Mo(110), with half a layer of O in threefold hollows (2×1), surface Mo atom (bonded to 2 O and 10 Mo, and to Cl of the adsorbate; 1.1 Å below the adsorbate-free surface's top heavy atom) beside intact adsorbed HfCp2Cl2, coverage 0.89 per nm²
functional: r²SCAN on r²SCAN+rVV10 geometries
Bader charge of Mo (ground state): 0.64 e
Bader charge of Mo (with the core hole, counting its charge): 0.18 e

aminated (001) surface of monoclinic HfO2 with 3.8 bridging NH2 and 3.8 bridging OH groups per nm², Mo atom (in F5Mo; bonded to 5 F, and to O of the surface) of reacted MoF6 (split into F5Mo (on O) and F (on Hf)), adsorption density 0.95 nm⁻²
functional: r²SCAN on r²SCAN+rVV10 geometries
remark: the surface is metastable, as it has a lower form; other products may be lower
Bader charge of Mo (ground state): 3.09 e

clean rutile-TiO2(110) slab, Mo atom (in ClMoO2; bonded to 2 O and Cl, and to O of the surface) of reacted MoO2Cl2 (split into ClMoO2 (on O and Ti) and Cl (on Ti)), adsorption density 0.87 nm⁻²
functional: r²SCAN on r²SCAN+rVV10 geometries
remark: other products may be lower; less sure, as electrons probably drifted into a level that the hole pulls down
Bader charge of Mo (with the core hole, counting its charge): 2.27 e
adsorbate's gain of Bader electrons with the core hole (which overstates the charge transfer): 0.48

Al3Nb (I4/mmm, no. 139), Mo_Al, energetically preferred site among the inequivalent ones
functional: r2SCAN
Bader charge of Mo: -0.76 e
magnetic moment of Mo: 0.55 μB
relaxation volume: 2.9 Å³
shortest Mo-Nb distance: 2.75 Å
shortest Mo-Al distance: 2.86 Å

Ta5N6 (P63/mcm), interstitial Mo
functional: r2SCAN
Bader charge of Mo: 1.18 e
magnetic moment of Mo: 0 μB
relaxation volume: 7.7 Å³
shortest Mo-N distance: 2.13 Å
shortest Mo-Ta distance: 2.69 Å

non-crystalline InGaZnO4 carrying 6.9 OH per nm² of surface, Mo atom (in F4HMoO; bonded to 4 F and O, and to 2 O of the surface) of the adsorbed product of the step O-MoF5* + H2O → O-MoF4(OH)* + HF (earlier: MoF6 binds at O-H and loses F as HF), adsorption density 0.86 nm⁻²
functional: r²SCAN on r²SCAN+rVV10 geometries
remark: one small patch, and a learned potential made the glass; the surface is metastable, as it has a lower form; the product may have lower forms; less sure, as electrons probably drifted into a level that the hole pulls down
Bader charge of Mo (with the core hole, counting its charge): 2.69 e
adsorbate's gain of Bader electrons with the core hole (which overstates the charge transfer): 0.82

clean Cu2O(111) slab, Mo atom (bonded to 6 C, and to 2 Cu of the surface) of intact adsorbed Mo(CO)6, adsorption density 0.81 nm⁻²
functional: r²SCAN on r²SCAN+rVV10 geometries
remark: another termination may be more stable; the surface is metastable, as it has a lower form; partly dissociated, with a bond stretched by over 18%; includes a rearrangement of the slab; a bond of the surface opens
Bader charge of Mo (ground state): 1.34 e

interstitial Mo in amorphous Hf2Si2O5N2, charge state +4, averaged over the lowest-energy site in each cell
functional: r2SCAN
remark: a learned potential made the glass
Bader charge of Mo: 2.10 e
net spin moment: 2 μB

clean rutile-SnO2(110) slab, Mo atom (in F5Mo; bonded to 5 F, and to O of the surface) of reacted MoF6 (split into F5Mo (on O and Sn) and F (on Sn)), adsorption density 0.78 nm⁻²
functional: r²SCAN on r²SCAN+rVV10 geometries
remark: other products may be lower
Bader charge of Mo (ground state): 3.10 e

Br–Si(100)(2×1) with one Si–Br bond per dimer atom, Mo atom (in Cl2MoO2; bonded to 2 O and 2 Cl, and to Br of the surface) of reacted MoO2Cl2 (turned into BrCl2MoO2 (with Br from the slab, on Si)), adsorption density 0.85 nm⁻²
functional: r²SCAN on r²SCAN+rVV10 geometries
remark: other products may be lower; less sure, as electrons probably drifted into a level that the hole pulls down
Bader charge of Mo (with the core hole, counting its charge): 1.95 e
adsorbate's gain of Bader electrons with the core hole (which overstates the charge transfer): 0.97

RhAl (Pm-3m), Mo migration by the vacancy mechanism, on Rh's site, paired with a vacancy of Rh
functional: r2SCAN
Bader charge of Mo (at the transition state): -2.19 e
magnetic moment of Mo (at the transition state): 0 μB
relaxation volume (at the transition state): 5.5 Å³
shortest Mo-Al distance (at the transition state): 2.56 Å
shortest Mo-Rh distance (at the transition state): 2.99 Å